First-principles data

Task: estimate the HISS+SOC result for Rb2Li4PSb (Pmm2).
Answer: bulk elastic modulus 20 GPa

Q: What does SevenNet-0 (machine-learned potential) give for CoPt7Ge2 (Cm)?
A: The bulk elastic modulus is 142 GPa.

Task: estimate the PET-OMAD-S (machine-learned potential) result for La3SeS2 (No. 164).
Answer: bulk elastic modulus 80 GPa

Task: estimate the DFT (PBEsol) result for Hg3MgS4 (No. 121).
Answer: bulk elastic modulus 59 GPa

Q: What does PET-OMAD-S (machine-learned potential) give for Rh3Pt (No. 65)?
A: The bulk elastic modulus is 298 GPa.

Q: What does DFT (r2SCAN) give for SnPtTe4 (Imma)?
A: The bulk elastic modulus is 30 GPa.

Q: What does PET-OMat-S (machine-learned potential) give for Pb3BeS4 (No. 12)?
A: The bulk elastic modulus is 24 GPa.

Task: estimate the DFT (PBEsol) result for IrBiTe (Pca21).
Answer: bulk elastic modulus 125 GPa

Q: What does PET-MAD-S 1.6 (machine-learned potential) give for ZnCd2MgS4 (No. 156)?
A: The bulk elastic modulus is 62 GPa.

Task: estimate the PET-OMat-S (machine-learned potential) result for Mg2CdZn2Te5 (Imm2).
Answer: bulk elastic modulus 37 GPa

Task: estimate the HISS result for LaSc2Ga3 (P4/mmm).
Answer: bulk elastic modulus 74 GPa

Q: What does DFT (r2SCAN) give for Zn4Te3Se (No. 8) (remark: doubtful: this method may have relaxed the cell to another structure than the given one)?
A: The bulk elastic modulus is 16 GPa.

Task: estimate the DFT (r2SCAN) result for PbSiO4 (No. 20).
Answer: bulk elastic modulus 19 GPa

Task: estimate the PET-MAD-S 1.6 (machine-learned potential) result for InB3As2Sb2 (P-4m2).
Answer: bulk elastic modulus 90 GPa

Q: What does DFT (PBEsol) give for W3VCN3 (No. 38)?
A: The bulk elastic modulus is 390 GPa.

Q: What does PET-OMat-S (machine-learned potential) give for MgHgGe2As4 (I-4)?
A: The bulk elastic modulus is 50 GPa.

Task: estimate the DFT (PBEsol) result for YAcNa2Te4 (No. 10).
Answer: bulk elastic modulus 29 GPa

Q: What does PET-OMAD-S (machine-learned potential) give for ScAlN2 (P-3m1)?
A: The bulk elastic modulus is 220 GPa.

Task: estimate the DFT (PBEsol) result for HgAg2SiSe4 (No. 31).
Answer: bulk elastic modulus 55 GPa

In experiments on MgO (periclase, Fm-3m), the bulk modulus is 160 GPa (single crystal, 298 K, adiabatic).
Q: What does DFT (r2SCAN) give for MgO (P63/m)?
A: The bulk elastic modulus is 102 GPa.

Task: estimate the DFT (PBEsol) result for AlZnBa2 (No. 160).
Answer: bulk elastic modulus 14 GPa

Q: What does hybrid DFT (HSE06) give for Mo2Ta (No. 227)?
A: The bulk elastic modulus is 258 GPa.

Task: estimate the PET-OMat-S (machine-learned potential) result for MgCd3Se2Te2 (No. 156).
Answer: bulk elastic modulus 39 GPa

Q: What does hybrid DFT (HSE06) give for Ba3SrSi2S8 (C2)?
A: The bulk elastic modulus is 32 GPa.